DFT results

Compound	System	Functional	Remark	Result
cubic BN (F-43m) with S on 6.25% of the N sites (5.3×10²¹ cm⁻³)	periodic array of neutral dopants, at the undoped r2SCAN lattice, no spin-orbit coupling	r2SCAN	the same calculation in HSE06 missed its lab check; the Fermi level is uncertain	Fermi level above the valence band edge 5.548 eV
GaN (space group P63mc) doped with 2.7×10²¹ cm⁻³ Hf (6.25% of the Ga sublattice)	non-SOC calculation, ordered array of neutral impurities, host at its undoped r2SCAN lattice constants	HSE06 on r2SCAN geometries	this method missed its lab check; the Fermi level is uncertain	Fermi level above the valence band edge 4.934 eV; rise of the absorption edge 2.074 eV
bulk BP (F-43m) in which Ge substitutes for 3.12% of the B (N_Ge = 1.3×10²¹ cm⁻³)	non-SOC calculation, ordered array of neutral impurities, host at its undoped r2SCAN lattice constants	LAK on r2SCAN geometries	the same calculation in HSE06 missed its lab check	Fermi level above the valence band edge 1.939 eV; optical effective mass of the electrons 0.414 m_e; unscreened plasma energy 2.11 eV
Nb_Ga-doped α-Ga2O3 (R-3c) at 3.12% Ga-site occupancy (1.3×10^21 cm^-3)	non-SOC calculation, ordered array of neutral impurities, host at its undoped r2SCAN lattice constants	r2SCAN	the same calculation in HSE06 missed its lab check; the band is ill-defined, so it's taken as rigid; dopant states pin the Fermi level, so the carrier count is an estimate	Fermi level above the valence band edge 4.035 eV
MgZnO2 (Pmc21) with 12.5% of the Mg sites occupied by In (2.6×10²¹ cm⁻³)	neutral dopants arranged periodically in an ordered alloy, fixed undoped r2SCAN cell, without spin-orbit interaction	LAK on r2SCAN geometries	the same calculation in HSE06 missed its lab check; the Fermi level is uncertain	Fermi level above the valence band edge 3.829 eV; rise of the absorption edge 1.000 eV
wurtzite CdSe (P63mc) with I on 1.39% of the Se sites (2.4×10²⁰ cm⁻³)	periodic array of neutral dopants, at the undoped r2SCAN+rVV10 lattice, no spin-orbit coupling	r2SCAN	the same calculation in HSE06 missed its lab check	Fermi level above the valence band edge 1.933 eV; rise of the absorption edge 0.905 eV; optical effective mass of the electrons 0.262 m_e; unscreened plasma energy 1.13 eV
W-doped InGaZnO4 (R3m, 4% of Zn sites, 4.9×10²⁰ cm⁻³)	Ga and Zn each in their own layers, supercell of neutral dopants, lattice constants from undoped r2SCAN, 3m dopant site, SOC not included	LAK on r2SCAN geometries	the same calculation in HSE06 missed its lab check	Fermi level above the valence band edge 3.069 eV; rise of the absorption edge 1.101 eV; optical effective mass of the electrons 0.414 m_e; unscreened plasma energy 1.81 eV
cubic BN (F-43m) with Sn/(Sn+B) = 6.25% (5.3×10²¹ cm⁻³)	non-SOC calculation, ordered array of neutral impurities, host at its undoped r2SCAN lattice constants	TASK on r2SCAN geometries	the same calculation in HSE06 missed its lab check; the Fermi level is uncertain	Fermi level above the valence band edge 6.038 eV